Calculated properties

Formula, Space group, System, Theory, Remark, Result
amorphous Ga-Zn oxide (Ga:Zn = 2:1), -, "O atom (neighbours Ga at 1.90 Å (which has 4 O), Ga at 1.94 Å (4 O), Zn at 2.00 Å (4 O); 1.95 Å from the defect) at an O vacancy (charge +2; the missing O was bonded to 2 Ga and 1 Zn; nearest metals Zn at 1.8 Å, Ga at 2.1 Å, Ga at 2.6 Å, Zn at 3.0 Å and Ga at 3.3 Å), 1 eV broadening, energy scale calibrated to ZnO's measured peak", LAK with a full core hole on r2SCAN geometries, not checked against measurements; a learned potential made the glass, O K-edge absorption cross section at the 1st of 2 peaks 1.46 Mb; O K-edge XAS intensity at the top of peak 2 of 2 (as a cross section) 0.43 Mb
4H-CSi, -, "substitutional Ni impurity at the Si site (Ni_{Si}), 4H polytype, hexagonal (h) Si site, charge -2, 2 unpaired electrons", DFT (r2SCAN), -, radial distance R of the 3 nearest C atoms from Ni 2.00 angstrom; harmonic nickel–carbon stretch constant for the 3 closest carbon atoms 6.9 eV/Å²; interatomic distance r(Ni–C) to the 4th closest C atom 2.01 angstrom; spring constant along the line from nickel to the 4th closest carbon atom 6.3 eV/Å²
hydroxylated α-Al2O3(0001) slab bearing 15.3 bridging OH per square nanometer of surface, -, "band of the O-H stretch of weakly hydrogen-bonded OH bonded to two Al (the higher in wavenumber of 2 such; one mode per cell) at the reacting site before the step O-SiMe3* + TiCl4 → O-TiCl3* + SiMe3Cl (earlier: SiMe3(NMe2) binds at O-H and loses NMe2 as HNMe2), 1.4 nm² cell", r2SCAN+rVV10, not checked against measurements, "infrared intensity I⊥ (per cell, field perpendicular to the surface plane) 57 km/mol"
O/Ge(100) at a coverage of 1.6 nm⁻² (substrate initially bare with p(2×2) buckled dimers), -, "recoil ejection of Ge from the surface, kick along the outward normal to the Ge atom, which has 3 Ge-Ge and 2 Ge-O bonds to the surface and lies 0.82 Å below the highest atom, 1.28 nm² cell at 0 K, one trajectory after a recoil of 5.984 eV, the departing fragment being the kicked atoms with any ligands that hung on them, less any that have broken away", r2SCAN molecular dynamics, -, restoring force on the departing fragment at 146.99 fs 0.76 eV/Å; restoring force on the departing fragment at 197.99 fs -0.06 eV/Å; restoring force on the departing fragment at 257.98 fs -0.28 eV/Å
F on O's site in amorphous InGaZnO4 of low density (4.75 g/cm³), -, mean over sites, HSE06 (relaxed in HSE06) + transition-state theory with r2SCAN prefactors, a learned potential made the glass; not checked against measurements; a lower hop is often missed; one hop doesn't show how mobile it is, "log10(rate/s⁻¹) of the lowest-barrier F hop to a new site, q = +1, T = 100 °C -8.4; log10(rate/s⁻¹) of the lowest-barrier F hop to a new site, q = +1, T = 250 °C -2.2; log10(rate/s⁻¹) of the lowest-barrier F hop to a new site, q = +1, T = 400 °C 1.3"
ordered Hf0.5Zr0.5O2, Pc, "substitutional W impurity at the Hf site paired with the O vacancy (W_{Hf}–V_{O}), polar orthorhombic phase, Hf and Zr in alternate (001) planes, charge +1, spin 1/2, on the O site with 2 Hf and 2 Zr at a mean 2.19 Å, about C1 symmetry, nucleus: O with 1 W at 2.03 Å, 1 Zr at 2.11 Å and 1 Hf at 2.12 Å, 2.03 Å from the atom with the most spin", hybrid DFT (HSE06), -, isotropic hyperfine interaction with the oxygen-17 nucleus 3.75 MHz; electron–nuclear dipolar coupling constant T for ¹⁷O (A∥ = A_iso + 2T) -3.09 MHz; ¹⁷O nuclear quadrupole coupling e²Qq/h -2.76 MHz; quadrupolar asymmetry parameter ηQ 0.52; spin density integrated over the atom's Voronoi cell 0.018 electrons; net s-electron spin within the atom's projector augmented-wave sphere -0.001 electrons
Si(100)-(2×1):F with F–Si–Si–F dimers, -, "N atom (in C2H6N; bonded to 2 C, and to Si of the surface) of reacted Sn(NMe2)4 (split into C6H18FN3Sn (with F from the slab, with no bond to the surface) and C2H6N (on Si)), coverage 0.85 per nm²", r2SCAN+rVV10, other products may be lower, shortest N–C bond length 1.45 angstrom; d_max(N–C) 1.46 angstrom; distance from adsorbate N to the bonded surface Si atom 1.72 angstrom; height z (z = 0 at the top heavy atom of the adsorbate-free surface) 0.2 angstrom
"thermal Ir ALD process (precursor: (1,3-cyclohexadiene)(methylcyclopentadienyl)iridium(I), reactants: O2 then NH3, substrate: Ir(111))", -, "doses: 10 Pa for 2 s then 100 Pa for 10 s then 100 Pa for 10 s, with 5 s purges, chd: 1,3-cyclohexadiene", a mean-field microkinetic model on r2SCAN+rVV10//rev-vdW-DF2 (worse than guessing on published processes), "this model missed its lab check; the model has no sink for the precursor's carbon, so any that stays limits growth; self-limited growth, with solid C favoured; not yet steady", "net GPC (Ir, 200 °C) 1.1 atoms/nm²"